DFT results

Crystal & Space group & Method & ΔE$_f$ [eV atom⁻¹] \\
\hline
Ba4 Cu5 Fe1 O14 Y2 & Cmmm & r2SCAN+U & -2.2 \\
O6 Os1 Tl1 U1 & Imma & r²SCAN & -2.0 \\
Hf1 Pd15 Y4 & P4/mmm & r²SCAN & -0.9 \\
P1 Sb2 Te1 Y4 & P2/m & r2SCAN+rVV10 & -1.6 \\
Al1 Cu1 Zn1 & P2$_1$/m & r²SCAN & -0.1 \\
Sb1 Zr1 & Cmcm & r²SCAN & -0.8 \\
Sn2P3O10 & P21/m & r²SCAN & -2.0 \\
C4 Nb1 Sc5 & C2/m & r²SCAN & -0.7 \\
Mn1 Pd7 Sb2 & I4/mmm & r²SCAN & -0.4 \\
Na4PrPu3S8 & R-3m & r²SCAN & -2.0 \\
HfNbMn4 & F-43m & r²SCAN & -0.1 \\
Al1 Cs3 P2 & P2$_1$/c & r2SCAN+rVV10 & -0.6 \\
Au2 Ba1 La1 Sn2 & P-3m1 & r²SCAN & -0.9 \\
F1 Mn1 O1 & Pm & r2SCAN+U & -2.4 \\
Mo1 Nb1 Pt14 & P4/mmm & r²SCAN & -0.3 \\
BaLaAgS3 & Pnma & r2SCAN+rVV10 & -2.0 \\
NaAmBO3 & C2/m & r²SCAN & -2.6 \\
Sc1 Si1 V1 & Pnma & r²SCAN & -0.7 \\
P2 Rh3 Sc1 & C2/m & r²SCAN & -1.1 \\
HfNbSb & Pnma & r²SCAN & -0.5 \\
Ag5 Ba6 Ga1 & Immm & r²SCAN & -0.3 \\
ZnInF3 & Cmcm & r2SCAN+rVV10 & -2.3 \\
I1 Se3 Te1 W1 & P-1 & r2SCAN+rVV10 & -0.3 \\
LaMgRhSi2 & I-4m2 & r²SCAN & -0.8 \\